Calculated properties

Br2 F10 Ge1 (P21/c), electrons / HSE06+SOC / thermopower at 900 K for a doping level of 1e+18 cm⁻³ -721 μV K⁻¹ / thermopower at 900 K for a doping level of 1e+19 cm⁻³ -523 μV K⁻¹ / thermopower at 900 K for a doping level of 1e+20 cm⁻³ -326 μV K⁻¹ / thermopower at 900 K for a doping level of 1e+21 cm⁻³ -138 μV K⁻¹
Au3 S3 Sb1 (R3c), holes / HSE06+SOC / thermopower at 900 K for a doping level of 1e+18 cm⁻³ 679 μV K⁻¹ / thermopower at 900 K for a doping level of 1e+19 cm⁻³ 482 μV K⁻¹ / thermopower at 900 K for a doping level of 1e+20 cm⁻³ 293 μV K⁻¹ / thermopower at 900 K for a doping level of 1e+21 cm⁻³ 144 μV K⁻¹
ullmannite-type BiIrS, electrons / r2SCAN+SOC (remark: The undoped crystal's own electrons and holes change the coefficient by 10 μV/K or more up to 10¹⁸ per cm³ at 600 K and up to 10¹⁹ at 900 K, and the second set's often at heavier doping and lower temperature too. Those values hang on the gap, and on giving electrons and holes the same relaxation time. r2SCAN usually makes a gap too narrow. HSE06 gives these bands a gap of 1.20 eV) / thermopower at 900 K for a doping level of 1e+18 cm⁻³ -40 μV K⁻¹ / thermopower at 900 K for a doping level of 1e+19 cm⁻³ -469 μV K⁻¹ / thermopower at 900 K for a doping level of 1e+20 cm⁻³ -358 μV K⁻¹ / thermopower at 900 K for a doping level of 1e+21 cm⁻³ -182 μV K⁻¹
B20 RhGe (P213), electrons / r2SCAN+SOC (remark: The undoped crystal's own electrons and holes change the coefficient by 10 μV/K or more up to 10²¹ per cm³ at 300 K, up to 10²¹ at 600 K and up to 10²¹ at 900 K, and the second set's often at heavier doping and lower temperature too. Those values, of which some even have their sign reversed, hang on the overlap, and on giving electrons and holes the same relaxation time. HSE06 gives these bands no gap) / thermopower at 900 K for a doping level of 1e+18 cm⁻³ 19 μV K⁻¹ / thermopower at 900 K for a doping level of 1e+19 cm⁻³ 19 μV K⁻¹ / thermopower at 900 K for a doping level of 1e+20 cm⁻³ 15 μV K⁻¹ / thermopower at 900 K for a doping level of 1e+21 cm⁻³ -28 μV K⁻¹
Ba1 O1 Sb2 Sr3 (I4mm), electrons / HSE06+SOC / thermopower at 900 K for a doping level of 1e+18 cm⁻³ -485 μV K⁻¹ / thermopower at 900 K for a doping level of 1e+19 cm⁻³ -291 μV K⁻¹ / thermopower at 900 K for a doping level of 1e+20 cm⁻³ -125 μV K⁻¹
Al1 O6 Sc1 Y2 (P21/c), holes / r2SCAN+SOC / thermopower at 900 K for a doping level of 1e+18 cm⁻³ 832 μV K⁻¹ / thermopower at 900 K for a doping level of 1e+19 cm⁻³ 634 μV K⁻¹ / thermopower at 900 K for a doping level of 1e+20 cm⁻³ 437 μV K⁻¹ / thermopower at 900 K for a doping level of 1e+21 cm⁻³ 247 μV K⁻¹
LaCuSn (P63/mmc), holes / HSE06+SOC / thermopower at 900 K for a doping level of 1e+18 cm⁻³ -23 μV K⁻¹ / thermopower at 900 K for a doping level of 1e+19 cm⁻³ -23 μV K⁻¹ / thermopower at 900 K for a doping level of 1e+20 cm⁻³ -22 μV K⁻¹ / thermopower at 900 K for a doping level of 1e+21 cm⁻³ 3 μV K⁻¹
Ag3 As2 In1 O8 (C2/m), electrons / HSE06+SOC / thermopower at 900 K for a doping level of 1e+18 cm⁻³ -489 μV K⁻¹ / thermopower at 900 K for a doping level of 1e+19 cm⁻³ -294 μV K⁻¹ / thermopower at 900 K for a doping level of 1e+20 cm⁻³ -121 μV K⁻¹